Simulation summary

rev-vdW-DF2//r2SCAN+rVV10 gives the reaction H(g) → H(surface) on Nb(110) + 4.3 H/nm² (adsorbed on the bare surface) (0.92 nm² surface cell) (remark: r2SCAN+rVV10 missed its lab check) a mean reaction energy (from zero up to this coverage) of -3.38 eV.
RPBE on r2SCAN geometries predicts that amorphous Ru80P20 with one Ru atom replaced by Mg (mean of the per-site values) (remark: not checked against measurements; a learned potential made the glass) has a substitution energy (against bulk Mg and bulk Ru) of -0.26 eV.
r2SCAN+rVV10 gives Gd,Si-codoped polar orthorhombic (Pca2_1) HfO2 with Gd on 12.5% and Si on 6.25% of the cation sites and compensating vacancies on 3.12% of the O sites (cell and ions relaxed to zero stress, single Hf26Gd4Si2O62 SQS cell) (remark: the polar phase is strongly distorted) a mean polar displacement of the anions from their fluorite sites of 0.194 Å.
rev-vdW-DF2//r2SCAN+rVV10 predicts that the reaction N2H4 → NHNH2* + H* (dissociative adsorption) on clean platinum (111) surface (1.07 nm² surface cell) (remark: not checked against measurements; its electronic state is in doubt) has an adsorption energy before reaction (negative if bound) of -1.50 eV, a reaction energy (from the separated reactants to the product) of -1.11 eV and a reaction energy (from the separated reactants to the product, at the best site found) of -1.31 eV.
DD-r2SCAN predicts that a B-on-Si substitution next to a C-on-N substitution in beta-silicon nitride (N site in a shell of 3 Si, mean radius 1.73 Å, charge states +1 and 0 with net moments of 1 μB and 0 μB respectively) (remark: other motions may carry the capture; from an extrapolated curve; such barriers missed their lab check, and real ones can be far lower) has a Marcus capture barrier (electron capture at charge +1) of 1.37 eV.
r2SCAN on r2SCAN+rVV10 geometries predicts that a Ga atom (bonded to 3 C, and to N of the surface) of intact adsorbed GaMe3 on Si(100)-(2×1) with every dimer capped by one NH2 and one H, the NH2 groups aligned on one side of the row (adsorbed at a surface density of 0.85 × 10¹⁴ per cm²) has a Bader charge of Ga (ground state) of 1.31 e, a Bader charge of Ga (with the core hole, counting its charge) of 1.58 e and an adsorbate's gain of Bader electrons with the core hole (which overstates the charge transfer) of 0.16.
r2SCAN meta-GGA gives a Ga atom (neighbours O at 1.82, 1.84, 1.85 and 1.86 Å; nearest metal Ga at 2.80 Å; 2.42 Å from the defect) at interstitial H (charge +1; as a hydroxyl; nearest metals Ga at 2.4 Å, Zn at 2.6 Å, Ga at 2.7 Å, Zn at 2.9 Å and Ga at 3.1 Å) in amorphous gallium zinc oxide with an atomic Ga:Zn ratio of 1:1 (remark: such values missed their lab check; a learned potential made the glass) a quadrupole coupling C_Q of ⁷¹Ga of -9.5 MHz and a field-gradient asymmetry η of 0.48.
r2SCAN-D4/SMD//B3LYP-D4 with 12 explicit outer waters predicts that [V(H2O)6]^3+ + HPO4^2- = [V(H2PO4)(OH)(H2O)4]^+ + H2O (aqueous) (ligand, in any protonation state: phosphate) (remark: the same calculation in ωB97M-V/SMD missed its lab check; the method's mean absolute error on like measurements is 2.9 log units) has a log10 of the binding constant at 25 °C of 6.3.
RPBE on rescaled r2SCAN geometries gives diffusion of interstitial S in hexagonal TaN (tantalum nitride) (#189) (in its equilibrium configuration S kicks out a host N atom and occupies its site) (remark: not checked against measurements; the small cell strains the interstitial, raising its energy; the small cell strains the saddle, raising its energy; a lower path may have been missed) a migration barrier for diffusion in three dimensions (without zero-point energy) of 4.84 eV and a migration barrier for diffusion in three dimensions (with zero-point energy from r2SCAN) of 4.82 eV.
PBEsol ΔSCF on r2SCAN+rVV10 geometries gives a Cl atom (bonded to Al of the surface) of reacted Si2Cl6 (split into Cl4Si2 (on Al and N) and 2 × Cl (on Al)) on AlN(10-10) (clean surface) (adsorbed at a surface density of 1.08 × 10¹⁴ per cm²) (remark: its lab check passed, but had no case like this; other products may be lower) a core-level Cl 2p3/2 binding energy (from the vacuum level of the adsorbate-free surface, calibrated to one measured line) of 202.94 eV.
LAK on r2SCAN geometries predicts that an In atom (bonded to 5 O at 2.11 to 2.23 Å) in amorphous indium zinc oxide with an atomic In:Zn ratio of 2:1 (pristine structure from quench run 3) (remark: such values missed their lab check, which had only other elements; a learned potential made the glass) has a quadrupole coupling C_Q of ¹¹⁵In of 260 MHz.
r2SCAN meta-GGA predicts that a Zn atom (bonded to 3 O; to 4 O without the defect; 2.55 Å from the defect) at an O vacancy holding one H (charge +1; as H on metal; the missing O was bonded to 1 Ga and 2 Zn; nearest metals Ga at 1.8 Å, Zn at 1.9 Å, Zn at 2.6 Å, Zn at 3.4 Å and Ga at 3.4 Å) in amorphous Ga-Zn oxide (Ga:Zn = 1:2) (remark: such values missed their lab check; a learned potential made the glass) has a quadrupole coupling C_Q of ⁶⁷Zn of 52.2 MHz and a field-gradient asymmetry η of 0.29.
r2SCAN+rVV10 predicts that a single Co adatom on Cu(100) with a quarter monolayer of O (remark: the added element's arrangement is assumed) has a distance to the nearest O atom (at its lowest site) of 1.75 Å, a height above the clean surface's outermost atom (at its lowest site) of 0.84 Å, a Bader charge (at its lowest site) of 0.81 e and a magnitude of its Hirshfeld spin moment (at its lowest site) of 1.98 μB.
PBEsol on r2SCAN geometries predicts that Cr migration by the vacancy mechanism in ZrSi2 (Cmcm) (on Zr's site, paired with a vacancy of Zr, axes c < a < b) has a magnetic moment of Cr (in the lowest state) of 1.39 μB.
binary-encounter-Bethe (BEB) theory on G0W0 levels//ωB97X-D3(BJ) gives gaseous OEt (name: ethoxyl radical) (remark: not checked against measurements; a structure keeps a stray imaginary mode) a total electron-impact ionization cross section at 100 eV of 7.18 Å², a total electron-impact ionization cross section at 200 eV of 5.89 Å², a total electron-impact ionization cross section at 500 eV of 3.54 Å² and a total electron-impact ionization cross section at 1000 eV of 2.17 Å².
HSE06 hybrid DFT predicts that a Co-on-Si substitution in orthorhombic Si2N2O (disilicon dinitride oxide) (#36) (charge -1, spin 2, about C1 symmetry, nucleus: Si with 1 O at 1.59 Å and 3 N at 1.73 to 1.74 Å, 3.16 Å from the atom with the most spin) has a net spin on the atom (in its Voronoi cell) of 0.012 electrons, a net s spin on the atom (in its PAW sphere) of 0.003 electrons, a net p spin on the atom (in its PAW sphere) of 0.006 electrons and a net d spin on the atom (in its PAW sphere) of 0.006 electrons.
LAK on r2SCAN geometries predicts that a Zn atom (bonded to 4 O at 1.92 to 2.02 Å) in In-Ga-Zn oxide (amorphous, 3:1:1 metal atomic ratio) (pristine structure from quench run 6) (remark: such values missed their lab check; a learned potential made the glass) has a quadrupole coupling C_Q of ⁶⁷Zn of -14.8 MHz.
HSE06 hybrid DFT predicts that Zn on Hf's site near the interface of amorphous HfO2 on amorphous InGaZnO4 (0.5 Å into the amorphous HfO2 from interface 2, at a site bonded to 8 O) (remark: one site in one model; a metastable level; this method missed its lab check; includes rebonding) has a vertical level above valence band of amorphous InGaZnO4 (charge -1 to -2) of 3.33 eV, a relaxation energy after the vertical transition (charge -1 to -2) of 1.55 eV, a vertical level above valence band of amorphous InGaZnO4 (charge -2 to -1) of 0.38 eV, a relaxation energy after the vertical transition (charge -2 to -1) of 1.41 eV and a mass-weighted displacement ΔQ between the charge states (-1/-2) of 12.9 amu^½ Å.
rev-vdW-DF2 predicts that N adsorbed on Ru(10-10) (least tightly bound of 3 adsorbed N per cell (4.3 per nm²), on its energetically most favorable site, with the others kept on the surface) has a largest displacement of a host atom (in the cell, from all its N atoms together) of 0.19 Å and a strain energy of the host lattice (in the cell, from all its N atoms together) of 0.48 eV.
HSE06 hybrid DFT predicts that an O atom (bonded to 2 Si at 1.61 to 1.65 Å with an angle of 135°; 3.4 Å from the defect's centre; 1.4 Å into the amorphous SiO2 from the interface) at a Ge dangling bond (backed by two Si and one Ge) (charge -1; 0.7 Å into the Si0.25Ge0.75 from the interface) in a stack of SiO2 film on a relaxed Si0.25Ge0.75(001) substrate (remark: one small model of the interface; the alloy is an ordered stand-in) has an intrinsic-atomic-orbital (IAO) charge of O (ground state) of -0.92 e.
r2SCAN meta-GGA predicts that an In atom (bonded to 6 O; 3.62 Å from the defect) at interstitial H (charge -1; as H on metal; nearest metals In at 1.8 Å, In at 2.0 Å, In at 3.0 Å, In at 3.4 Å and Ga at 3.5 Å) in amorphous indium gallium oxide with an atomic In:Ga ratio of 2:1 (remark: not checked against measurements; a learned potential made the glass; usually not the lowest form at this charge; includes a lasting rearrangement of the glass; without the cell's charged background, about 0.2 eV higher per unit of positive charge; with the core hole its sign may differ) has an initial-state In 1s binding-energy shift (relative to its element's mean in the defect-free film) of -0.06 eV and an initial-state In 1s binding-energy shift (relative to the same atom without the defect) of -0.17 eV.
r2SCAN meta-GGA gives an O atom (bonded to 1 Ga and 2 Zn; 3.20 Å from the defect) at interstitial H (charge -1; as a hydroxyl; nearest metals Zn at 2.3 Å, Zn at 2.4 Å, In at 2.4 Å, Zn at 2.5 Å and Ga at 3.3 Å) in In-Ga-Zn oxide (amorphous, 2:1:2 metal atomic ratio) (remark: such values missed their lab check; a learned potential made the glass; it may ionize in a larger cell; metals trap two of the electrons, and in HSE06 such forms are almost never as stable as charge +1) a quadrupole coupling C_Q of ¹⁷O of 4.82 MHz and a field-gradient asymmetry η of 0.44.
DFT (PBEsol) gives the band of the antisymmetric C-H stretch of CH3 bonded to C (3 modes per cell) at the reacting site after the step O-H* + GaEt3 → O-GaEt2* + C2H6 on hydroxylated monoclinic HfO2(-111) slab carrying 2.3 bridging and 2.3 terminal OH groups per square nanometer (cell area 1.3 nm²) (remark: the product may have lower forms) a mean length of the stretching bonds of 1.105 Å.
r2SCAN on r2SCAN+rVV10 geometries gives the adsorbed product of the step O-AlMe2* + H2O2 → O-AlMe(OMe)* + H2O (earlier: AlMe3 monomer binds at O-H and loses Me as CH4) on surface-hydroxylated (0001) α-Al2O3 (areal density of bridging OH = 15.3 nm⁻²) (adsorbed at a surface density of 0.73 × 10¹⁴ per cm²) (remark: the product may have lower forms) a shift of the vacuum level by the adsorbate (relative to the adsorbate-free surface) of 0.50 eV.